Mg2GeSiO6 [R3], Al substituting for Ge, 1 in 4; DFT-PBE; cell parameter a 4.901 angstrom; lattice parameter c 13.73 angstrom; average distance from the dopant site to its 6 nearest neighbors 1.925 angstrom; ΔV_atom/V_atom -0.288 %
indium, (001)-oriented slab, approximately 13 Å thick, with Sn on the outermost In sites; DFT-PBEsol; work function 4.03 eV